Calculated properties

Task: estimate the PET-OMAD-S (machine-learned potential) result for HgCdSTe in Pmm2.
Answer: energy of formation -0.30 eV per atom

Task: estimate the DFT-r2SCAN result for Sr2MgS3 in P-3m1.
Answer: volume 24.0 Å³ per atom

Task: estimate the DFT-PBEsol result for NbTaSrCaBa2O9 in P3m1.
Answer: mean electronic relative permittivity 4.411, long-wavelength refractive index (mean over directions) 2.100 and birefringence (extraordinary less ordinary index) -0.093

Task: estimate the DFT-HSE06 result for Zn5CaS4Se2 in P3m1 (remark: doubtful: it includes the strain energy of another functional's geometry).
Answer: energy of formation -1.02 eV per atom

Q: What does DFT-PBEsol give for NiRh2MgC in P4/mmm?
A: The energy of formation is -0.27 eV per atom.

Task: estimate the DFT (LDA) result for CdCa4 in I4/m.
Answer: volume 34.0 Å³ per atom

Q: What does DFT (LDA) give for Nb5TaZrHfS12 in P1?
A: The mean electron mass is 0.52 electron masses.

Task: estimate the r²SCAN+rVV10 result for AlInLi2Se2S2 in C2.
Answer: volume 22.3 Å³ per atom

Q: What does rev-vdW-DF2 give for CdI2-type HfS2 (uniaxial strain ε = -0.75% along [11-20])?
A: The volume is 22.1 Å³ per atom.

Task: estimate the PBEsol+D3(BJ) result for AcScTeO6 in P312 (+2% uniaxial strain along [0001], other dimensions held).
Answer: energy relative to the unstrained cell 2.694 meV/atom and uniaxial stress, positive in tension 2.993 GPa

Task: estimate the DFT-PBEsol result for LaPbO2Br in I4mm (+2% biaxial strain in the (001) plane).
Answer: calculated smallest direct gap 2.954 eV

Q: What does PET-OMat-S (machine-learned potential) give for SnNi2Ba2SbGe4 in Amm2?
A: The energy of formation is -0.43 eV per atom.